Computed values

Q: What does r2SCAN+rVV10 give for neutral H_i in Co9B2Ge4 (I-42m) (30-site supercell)?
A: The average DOS within approximately ±0.4 eV of the Fermi level is 0.481 states/eV per atom, the spin polarization near the Fermi level is -24.58 %, the net spin magnetic moment per cell is 13.93 μ_B and the highest spin magnetic moment among all atomic sites is 0.992 μ_B.

Q: What does MACE-MPA-0 (machine-learned potential) give for V6IrRh (Pm-3)?
A: The volume per atom is 13.4 Å³/atom.

Task: estimate the DFT (PBEsol) result for Hf4Ti3C3N4 (R3m).
Answer: average DOS within approximately ±0.4 eV of the Fermi level 0.304 states/eV per atom, G_Hill 189.6 GPa, Hill Young's modulus E_H 459.8 GPa, single-crystal elastic constant C11 512.1 GPa, single-crystal elastic constant C12 133.3 GPa and single-crystal elastic constant C13 154.1 GPa

Q: What does DFT (PBEsol) give for Pd_Ni (site 3 of 3) in PtNi3O6 (R3) (on 1 of 12 sublattice sites)?
A: The net spin magnetic moment per cell is 0.000 μ_B and the highest spin magnetic moment among all atomic sites is 1.318 μ_B.